- LiCa2NSe (space group P4/mmm), O substituting for N, 1 in 8: MACE-MPA-0+D3(BJ) (machine-learned potential) substitution energy E_sub -3.33 eV
- trigonal Na3InCl6 (space group P-31c), Cl-site Br (Br_Cl), 1 in 24: vdW-DF2 (remark: doubtful: it includes the strain energy of another functional's geometry) substitution energy E_sub 0.43 eV
- monoclinic Cu2Ga2SeTe3 (space group C2), Ga-site Zn (Zn_Ga), 1 in 8: MS-B86bl (remark: doubtful: it includes the strain energy of another functional's geometry) substitution energy E_sub 0.08 eV
- monoclinic CaRuZn (space group C2/m), Ca-site La (La_Ca), 1 in 12: DFT-PBEsol substitution energy E_sub -0.23 eV
- monoclinic MgYAg6 (space group C2/m), Y-site Ta (Ta_Y), 1 in 4: MACE-MPA-0 (machine-learned potential) substitution energy E_sub 2.79 eV
- trigonal CaAu2AgZn2 (space group P-3m1), Zn-site Li (Li_Zn), 1 in 12: DFT-r2SCAN substitution energy E_sub -0.25 eV
- Bi2InSb3Te9 (space group P3m1), Cd substituting for Bi (site 1 of 2), 1 in 6: SevenNet-l3i5+D3(BJ) (machine-learned potential) substitution energy E_sub 0.00 eV
- tetragonal Ba2Au2Al6Si3 (space group I4mm), Al-site Hg (Hg_Al) (next to 1 Al and 4 Au), 1 in 12: DFT-PBEsol substitution energy E_sub 0.73 eV
- Ca3YAu4 (space group Im-3m), Mg substituting for Ca, 1 in 12: WC (remark: doubtful: it includes the strain energy of another functional's geometry) substitution energy E_sub 0.45 eV
- tetragonal Bi2O2Te (bismuth oxytelluride) (space group I4/mmm), Te-site Cl (Cl_Te), 1 in 5: DFT-HSE06 (remark: doubtful: it includes the strain energy of another functional's geometry) substitution energy E_sub -0.77 eV
- rhombohedral SrMg2Pt (space group R3m), Pt-site Ir (Ir_Pt), 1 in 8: DFT-PBEsol substitution energy E_sub 1.26 eV
- monoclinic PdAu2Zn5 (space group C2/m), Pd-site Pt (Pt_Pd), 1 in 4: N12 (remark: doubtful: it includes the strain energy of another functional's geometry) substitution energy E_sub -0.10 eV
- V3W3Mo (space group P-1), Fe substituting for Mo, 1 in 4: DFT-PBEsol substitution energy E_sub 0.25 eV
- chalcopyrite silver indium telluride, Te-site Br (Br_Te), 1 in 16: DFT-HSE06 (remark: doubtful: it includes the strain energy of another functional's geometry) substitution energy E_sub 0.65 eV
- Zn4S3Se (space group P63mc), P substituting for Se, 1 in 6: DFT-HSE06 (remark: doubtful: it includes the strain energy of another functional's geometry) substitution energy E_sub 2.38 eV
- Y5Si3 (space group P63/mcm), Co substituting for Si, 1 in 12: AM05 (remark: doubtful: it includes the strain energy of another functional's geometry) substitution energy E_sub 2.36 eV
- hexagonal MnFe (space group P-6m2), Fe-site Al (Al_Fe), 1 in 18: SevenNet-l3i5 (machine-learned potential) substitution energy E_sub -0.59 eV
- cubic KVCl6 (space group F-43m), vanadium-site Mo (Mo_V), 1 in 4: DFT (LDA) substitution energy E_sub 0.72 eV
- delafossite silver indium oxide, In-site Hg (Hg_In), 1 in 7: PET-OMat-S+D3(BJ) (machine-learned potential) substitution energy E_sub 4.15 eV
- tetragonal SrTiO3 (space group I4/mcm), Mo substituting for Sr, 1 in 8: DFT-PBEsol substitution energy E_sub 7.94 eV
- Mg2Sn2GeO8 (space group C2/m), Si substituting for Sn, 1 in 4: MACE-MPA-0 (machine-learned potential) substitution energy E_sub -3.25 eV
- rhombohedral La3AlN (space group R-3m), N-site O (O_N), 1 in 7: DFT-HSE06 substitution energy E_sub -3.04 eV
- monoclinic Ag2GeTe3 (space group Cc), Ge-site Nb (Nb_Ge), 1 in 6: DFT-HSE06 (remark: doubtful: it includes the strain energy of another functional's geometry) substitution energy E_sub -0.09 eV
- γ-InSe (space group R3m), Pt substituting for In (site 2 of 2), 1 in 14: DFT-HSE06 (remark: doubtful: it includes the strain energy of another functional's geometry) substitution energy E_sub 2.23 eV
- tetragonal Ba2VS4 (space group I4/mmm), vanadium-site Nb (Nb_V), 1 in 5: DFT-r2SCAN substitution energy E_sub -1.45 eV
- rhombohedral Rh3Bi2S2 (space group R-3m), Rh-site Al (Al_Rh), 1 in 12: DFT-HSE06 substitution energy E_sub 0.06 eV
- monoclinic Li2ZnGeSe4 (space group Pc), Se-site Sb (Sb_Se) (site 3 of 4), 1 in 16: DFT-HSE06 substitution energy E_sub 2.41 eV
- tetragonal Zr2Ti3VC6 (space group P4/mmm), Zr-site Ta (Ta_Zr), 1 in 8: r2SCAN+SOC (remark: doubtful: it includes the strain energy of another functional's geometry) substitution energy E_sub -0.42 eV
- hexagonal NbSe2 (niobium diselenide) (space group P-6m2), Se-site Sn (Sn_Se) (site 4 of 4), 1 in 24: r2SCAN+D3(BJ) substitution energy E_sub 1.90 eV
- La3Rh2In3 (space group P31m), Hg substituting for In, 1 in 9: DFT-HSE06 (remark: doubtful: it includes the strain energy of another functional's geometry) substitution energy E_sub -0.02 eV
- 1T-niobium disulfide, Nb-site Cu (Cu_Nb), 1 in 9: PET-OMAD-S (machine-learned potential) (remark: doubtful: it includes the strain energy of another functional's geometry) substitution energy E_sub 3.75 eV
- monoclinic HfSe3 (hafnium triselenide) (space group P21/m), Se-site Mg (Mg_Se) (site 3 of 3), 1 in 24: r2SCAN+rVV10 substitution energy E_sub 2.22 eV